{"formula": "monoclinic RbSO₂F", "sg": "P2₁/m", "case": "(001) facet, 6.8 Å thick", "xc": "DFT (PBEsol)", "mean nearest-neighbor separation [Å]": 1.826, "film thickness (nucleus to nucleus) [Å]": 4.896, "shortest interatomic distance [Å]": 1.483}
{"formula": "rhombohedral Ga₂GeTe", "sg": "R3m", "xc": "DFT (PBE)", "remark": "doubtful: it includes the strain energy of another functional's geometry", "heat of formation [eV/atom]": -0.13}
{"formula": "orthorhombic PbSn₃O₈", "sg": "Cmmm", "case": "V_{O}⁰ (site 1 of 3), calculated in a cell of 24 atoms", "xc": "DFT (PBEsol)", "mean outward relaxation of the nearest neighbours around the defect [Å]": -0.036, "displacement d_max of the most displaced host atom [Å]": 0.600}
{"formula": "B1 TiC", "xc": "DFT (PBEsol)", "electronic DOS in a window of about ±0.2 eV centered on the Fermi energy [states/eV per atom]": 0.149, "Fermi-surface average of vF [10⁵ m/s]": 5.596}